Compound	Symmetry	Case	Functional	Result
Mg6CuZn	I4/mmm	(100) surface, 6.6 Å film	DFT (PBEsol)	E_surf 0.85 J/m^2
Y2SSe2	No. 160	-	GW (G₀W₀@r2SCAN)	calculated energy band gap 3.20 eV